DFT results

Q: What does vdW-DF give for tetragonal CuO4Sn3 (P4mm) (+1% biaxial strain in the (001) plane)?
A: The DOS within ~0.4 eV of EF is 0.252 states/eV per atom.

Q: What does HSE06+D3(BJ) give for InGa2Sb3As6 (P3m1)?
A: The DOS within ~0.4 eV of EF is 0.253 states/eV per atom.

Q: What does DFT-PBEsol give for orthorhombic ordered Cs2AuAs0.5P0.5 (Amm2) (-1.6% uniaxial strain along [100])?
A: The CBM effective mass is 0.36 m_0.

Task: estimate the DFT-PBEsol result for hexagonal Fe2O6Sr (P63/mcm) (on the lattice of SrRu2O6).
Answer: K0 65 GPa